monoclinic CsLaTiS4 in P2_1/m, monoclinic | r²SCAN+rVV10 shifted to the HSE06 gap | refractive index at 589 nm (perpendicular to the ab plane): 2.31 | refractive index at 589 nm (along b): 2.37 | refractive index at 589 nm (along a): 2.45